DFT results

According to optB88-vdW, AlW3Mo2 (space group Cm) (remark: doubtful: it includes the strain energy of another functional's geometry) has a mixing energy relative to Mo5Al and W5Al in the C2/m structure of -14.22 meV/atom.